DFT results

compound, space group, case, functional, result
FeIrMnAl, "F-43m, No. 216", -, DFT (PBEsol), average DOS within approximately ±0.4 eV of the Fermi level 0.991 states/eV per atom; degree of spin polarisation around E_F -12.27 %; largest local spin magnetic moment μ_spin 2.745 Bohr magnetons; magnetocrystalline anisotropy energy (positive for an easy axis) 0.000 meV atom⁻¹; K_u 0.000 MJ/m³; orbital moment m_orb of the most strongly magnetic element 0.058 Bohr magnetons
V8Ru, "I4/mmm, No. 139", "(110) face, slab thickness = 6.3 Å", DFT (PBEsol), surface energy 3.1 J m-2